## AcBi<sub>2</sub> [C2/m, no. 12]
r2SCAN+rVV10 results
shear modulus: 23 GPa
Young's modulus: 59 GPa

## Bi2Te3 [Fddd], temperature: 600, bands: hse06, doping: 19
Boltzmann transport at a constant relaxation time (r2SCAN's bands fitted to HSE06's, with spin-orbit coupling) results
Seebeck coefficient with 10¹⁹ electrons per cm³ at 600 K from the bands alone: -270 μV/K
conductivity mass with 10¹⁹ electrons per cm³ at 600 K: 0.13 mₑ
complexity factor with 10¹⁹ electrons per cm³ at 600 K: 6.0
peak power factor with electrons at 600 K for 10 fs: 24.3 μW/(cm K²)
peak power factor with electrons at 600 K for 10 fs along the best axis: 65.7 μW/(cm K²)
ratio of the best axis's peak power factor with electrons at 600 K to the worst axis's at that doping: 54.9

## Y<sub>2</sub>HfO<sub>5</sub> [Cmcm, no. 63]
DFT-HSE06 results
theoretical least direct gap: 5.94 eV

## LaCuO<sub>2</sub> [P6<sub>3</sub>/mmc, no. 194], temperature: 300
DFT-r2SCAN results
lattice thermal conductivity along c at 300 K by the Boltzmann equation in r2SCAN: 15.44 W/(m K)

## Mg<sub>3</sub>Zr<sub>9</sub>C<sub>2</sub>N<sub>10</sub> [P-3m1, no. 164], wavelength: 555, thickness: 200
PBEsol, from the optical spectrum results
plasma energy of the free electrons: 4.82 eV

## Al2SiS [I-42d], temperature: 300
DFT-r2SCAN results
lattice thermal conductivity in its best direction at 300 K by the Boltzmann equation in r2SCAN: 24.15 W/(m K)
mean lattice thermal conductivity with one isotope of each element at 300 K by the Boltzmann equation in r2SCAN: 24.20 W/(m K)
share of the heat-carrying phonons' scattering that is by four-phonon collisions at 300 K by the Boltzmann equation in r2SCAN: 7.8 %
free path beyond which half of the heat is carried at 300 K by the Boltzmann equation in r2SCAN: 110.1 nm
lattice thermal conductivity along a at 300 K by the Boltzmann equation in r2SCAN: 24.15 W/(m K)
lattice thermal conductivity along b at 300 K by the Boltzmann equation in r2SCAN: 24.15 W/(m K)

## La<sub>2</sub>Y<sub>5</sub>Ac<sub>4</sub>ScO<sub>18</sub> [P2<sub>1</sub>/c, no. 14]
DFT-r2SCAN results
bulk modulus: 143 GPa

## LiBeAl3(NO2)F13 [R3m]
r2SCAN+rVV10 results
density: 1.89 g/cm³
energy above competing phases: 63 meV/atom
cohesive energy: 4.93 eV/atom